{"formula": "melt-quenched amorphous InGaZnO₄ (quench rate 270 K/ps)", "case": "O atom (bonded to 1 In, 1 Ga and 2 Zn; to 1 In, 1 Ga and 1 Zn without the defect; 3.99 Å from the defect) at interstitial H (charge +1; as a hydroxyl; nearest metals Zn at 2.3 Å, Zn at 2.4 Å, Ga at 2.5 Å, Ga at 2.8 Å and In at 3.2 Å)", "xc": "r²SCAN", "remark": "not checked against measurements; a learned potential made the glass; without the cell's charged background, about 0.2 eV higher per unit of positive charge; with the core hole its sign may differ", "O 1s XPS binding energy shift (initial-state approximation) referenced to the mean of all O sites in the defect-free film [eV]": 0.21, "initial-state contribution to the O 1s binding energy shift, referenced to the same atom with no defect present [eV]": 0.46}